{"formula": "SrMoFeP₂", "sg": "I4̄m2", "xc": "r2SCAN", "incompressibility [GPa]": 88}
{"formula": "Zr₅Cu₂In", "sg": "I4/mmm", "xc": "WC", "remark": "doubtful: it includes the strain energy of another functional's geometry", "enthalpy of formation [eV atom⁻¹]": -0.20}
{"formula": "Nb₂Ta₅", "sg": "R3̄m", "xc": "PBEsol", "average volume per atom [Å³/atom]": 17.6}
{"formula": "K4Cd4As2BiSb", "sg": "I4mm", "case": "-1.2% biaxial strain in the (110) plane", "xc": "HSE06", "cell parameter a [Å]": 6.655, "cell parameter along the c axis [Å]": 16.25, "density [g cm⁻³]": 5.016, "mean NN distance [Å]": 3.079, "shortest K–neighbor distance in the first coordination shell [Å]": 3.495, "longest K bond length in the first coordination shell [Å]": 3.805}
{"formula": "Ba2MnO3", "sg": "P-3m1", "case": "at 4 GPa", "xc": "HLE17", "maximum atom-resolved spin moment [μ_B]": 4.626}
{"formula": "ordered Al₀.₅Ga₀.₅In₃N₃P", "sg": "Cm", "xc": "SevenNet-0 (machine-learned potential)", "wavenumber of the lowest-lying optical phonon at the Brillouin zone centre (negative if imaginary) [cm-1]": 46.03}
{"formula": "RhPd3", "sg": "Pmmn", "xc": "PET-OMat-S (machine-learned potential)", "average volume per atom [Å³/atom]": 15.1}
{"formula": "CoPd₇", "sg": "I4/mmm", "xc": "EAM (force field)", "average volume per atom [Å³/atom]": 14.3}
{"formula": "Ga₂Al₂NAs₃", "sg": "Cm", "case": "on the lattice of Ga2Al2NP3", "xc": "HSE12s", "calculated smallest valence-to-conduction band gap at the same k-point [eV]": 0.343}
{"formula": "Hg3Cd5S7Se", "sg": "P3m1", "xc": "PBEsol", "remark": "without LO-TO splitting", "highest Γ-point phonon frequency [cm-1]": 292}
{"formula": "MgZn2InGaO6", "sg": "Pm", "xc": "r2SCAN", "harmonic mean of the directional hole effective masses [m0]": 1.011}
{"formula": "NbSiC₂", "sg": "R3m", "xc": "rSCAN", "average volume per atom [Å³/atom]": 12.2}